Calculated properties

diaspore (aluminium oxyhydroxide) / r2SCAN+rVV10 / electron density-of-states effective mass: 0.41 m0 / DOS effective mass md* for holes: 3.72 m0 / minimum energy separation to the next conduction band for states near the CBM: 2.04 eV / electron effective mass in the lightest direction: 0.41 m0 / electron effective mass in the heaviest direction: 0.42 m0 / energy of the lowest opposite-spin conduction state above the conduction band minimum: 0.00 eV
Ba2Zn2(PO4)2(TeO3) (P21/c) / r2SCAN+U ΔSCF, scaled to measurement / estimated position of the lowest-energy 4f–5d absorption of trivalent cerium: 4.29 eV
UNi4Pt (F-43m), (111) surface / r²SCAN / surface energy per unit area: 2.19 J/m2
SrMn2F6 (Pnma) / r2SCAN+U / largest atom-resolved magnetic moment: 4.21 μB / spontaneous magnetization: 0.00 T / energy of the lowest non-ferromagnetic order relative to the ferromagnetic state: -14 meV per magnetic atom
Mn2CoB2 (Cmmm) / r²SCAN / net spin moment: 1.39 μB per atom
YCu4Si3 (P4/mmm) / r²SCAN / lowest energy change on exchanging the positions of two dissimilar atoms: 1.22 eV
Hf4BN2 (Cmcm), (012) surface / r²SCAN / vacuum work function: 4.19 eV
ordered ZnSe0.75S0.25 (P-43m) / the Wannier-Mott model (on r2SCAN's masses and permittivity) (remark: by the Wannier-Mott model) / calculated binding energy of the exciton associated with the optical gap: 0.04 eV
Cu2GeSeS2 (Imm2) / HSE06 / calculated band-gap energy: 0.68 eV
Ta3Ga2N (P4132), neutral N vacancy, N-rich / r²SCAN / defect formation enthalpy ΔHf: 2.65 eV
Li2FeAlO4 (C2221), (111) surface / r2SCAN+U (remark: may be polar) / surface energy per unit area: 1.40 J/m2
Co4Zn (I4/m) / r²SCAN / theoretical density: 8.89 g/cm³ / E_hull (compound itself excluded from the hull): 63 meV/atom / cohesive energy Ec: 4.04 eV/atom / Fermi-level density of states: 0.62 per eV per atom
Pb3Ge (P-4m2) / r2SCAN+rVV10 / average volume per atom: 36.1 Å^3/atom
Hf2Au (I4/mmm) / r²SCAN / crystal elongation from the Wulff construction: 1 / Wulff shape flatness: 1.23 / percentage of total facet area from the dominant form in the equilibrium morphology: 47 % / area-weighted mean surface energy from the Wulff construction: 1.874 J/m2 / nanoparticle formation energy (size 5 nm): -0.161 eV/atom / sphericity of the equilibrium crystal shape: 0.95
Sr3Mg4Si4 (Immm) / r²SCAN / bulk elastic modulus: 51 GPa
Hg7Cd24RhTe32 (P-43m) / r2SCAN+rVV10 / shear modulus μ: 14 GPa / Young modulus: 37 GPa